First-principles data

crystal, space group, system, theory, VBM depth below vacuum [eV]
(010)-oriented Ge2SiS4 surface, "P2_1/c, No. 14", "S termination above 2 S, from the bulk band edges", HSE06, 6.45
(20-1)-oriented Sr2PtSbO6 surface, "C2/m, No. 12", "half a layer of O termination above half a layer of Sb, half a layer of O and Sr, from the bulk band edges", r²SCAN, 5.30
Ag3SbSe2S2, C2, "(100) surface, ending in Ag over Se, from the bulk band edges", HSE06, 5.82
(10-12)-oriented Ca3Mg2Cu2As4 surface, "P-3m1, No. 164", "half a layer of Ca termination above Cu, from the bulk band edges", HSE06, 2.95
(010)-oriented CaInAlS4 surface, "Cmcm, No. 63", "2 S termination above InAl, from the bulk band edges", r²SCAN, 7.02
(0001)-oriented Ba6SnNb4O18 surface, "R-3m, No. 166", "Ba termination above 3 O, from the bulk band edges", r²SCAN, 5.13
(010)-oriented clinopyroxene CaZnGe2O6 surface, "C2/c, No. 15", "2 O termination above Ca, from the bulk band edges", r²SCAN, 7.34
(0001)-oriented CaFe2O(BO3)2 surface, "R32, No. 155", "half a layer of Ca termination above O3B, from the bulk band edges", HSE06, 5.70
(100)-oriented Bi2AsS2 surface, "C2/m, No. 12", "Bi termination above S and As, from the bulk band edges", HSE06, 5.02
(100)-oriented Zn8Se7S surface, "F-43m, No. 216", "half a layer of Zn termination above 4 Se, from the bulk band edges", r²SCAN, 5.61
(001)-oriented MgZrNi2Bi2 surface, "I-42d, No. 122", "2 Ni termination above MgZrBi2, from the bulk band edges", r²SCAN, 3.68
(10-10)-oriented NiSc7Cl12 surface, "R-3, No. 148", "Cl termination above Cl, Cl, half a layer of Sc, ScCl, Cl, ScCl and NiSc, from the bulk band edges", HSE06, 4.14
Rb2VO(P2O7), P212121, "(001) surface, ending in O over O and O, from the bulk band edges", HSE06, 6.58
(010)-oriented ZnBeS2 surface, "Pna2_1, No. 33", "S termination above ZnBe, from the bulk band edges", r²SCAN, 6.45
C12H16CaK2N12O16, C2/m, "(11-1) surface, ending in H over O, from the bulk band edges", r²SCAN+rVV10, 6.82
(001)-oriented Eu2PdH4 surface, "Pnma, No. 62", "Eu termination above 2 H, from the bulk band edges", r²SCAN, 1.84
(101)-oriented Ca3AlP3 surface, "Pnma, No. 62", "Ca (out of CaP) termination above P (out of CaP) and Ca, from the bulk band edges", r²SCAN, 3.07
La8Cu3O16, P1, "(010) surface, ending in O over LaO, from the bulk band edges", r²SCAN, 3.65
(001)-oriented ScPS4 surface, "P-1, No. 2", "S termination above S and S, from the bulk band edges", r²SCAN+rVV10, 6.61
Zn2SnGeP4, I-4, "(101) surface, ending in half a plane of P over Zn, P and Ge, from the bulk band edges", HSE06, 5.30
(001)-oriented CaGa2O4 surface, "P2_1/c, No. 14", "2 O termination above O, O, Ga, Ga, CaGa and Ga, from the bulk band edges", r²SCAN, 7.67
(103)-oriented AgCuHgGeS4 surface, "I-4, No. 82", "Ag termination above S, from the bulk band edges", r²SCAN, 5.49
(100)-oriented Ca2Al2SiO7 surface, "P2_1, No. 4", "half a layer of Ca termination above Ca, from the bulk band edges", r²SCAN, 3.73
Y2P4O13, C2221, "(010) surface, ending in 2 O over P2O2, from the bulk band edges", r²SCAN, 8.85
Bi3(TeO6)(BO3), "P6_3, No. 173", "(11-20) surface plane, Bi termination above Bi and 2 O, from the bulk band edges", r²SCAN, 6.31
MgCdSi2As4, I-4, "(001) surface, ending in half a plane of CdSi over 2 As, from the bulk band edges", r²SCAN, 4.95
C12H12F4O8Zn, P-1, "(01-1) surface, ending in half a plane of H over H, from the bulk band edges", HSE06, 6.62
(001)-oriented RbAg3Te2 surface, "C2/m, No. 12", "Rb termination above Te, from the bulk band edges", HSE06, 2.90
(101)-oriented Cu2GaAlTe4 surface, "I-42m, No. 121", "Te termination above Cu, Te and Al, from the bulk band edges", r²SCAN+rVV10, 5.37
(10-10)-oriented Ba3FeN3 surface, "P6_3/m, No. 176", "Ba termination above N, from the bulk band edges", r²SCAN, 2.00
Ba2Si3O8, P21/c, "(100) surface, ending in O over Ba, from the bulk band edges", HSE06, 7.18
(10-10)-oriented HP-Bi2O3 surface, -, "O termination above O and BiO, from the bulk band edges", HSE06, 5.56